DFT results

monoclinic Sr₂PaP₃ [C2/m, No. 12]; r2SCAN+rVV10, under hydrostatic pressure; bulk modulus under hydrostatic pressure: 68 GPa
orthorhombic Cs₃VTe₄ [Pnma, No. 62]; r2SCAN+rVV10, under hydrostatic pressure; bulk modulus under hydrostatic pressure: 14 GPa
tetragonal ZnBeS₂ [I4̄2d, No. 122]; r2SCAN, under hydrostatic pressure; bulk modulus under hydrostatic pressure: 87 GPa